{"formula": "ordered Hf₀.₅Zr₀.₅O₂(110) surface", "sg": "I4₁/a", "case": "7.1-Å-thick slab", "xc": "PBE", "remark": "doubtful: it includes the strain energy of another functional's geometry", "surface formation energy [J m-2]": 0.99}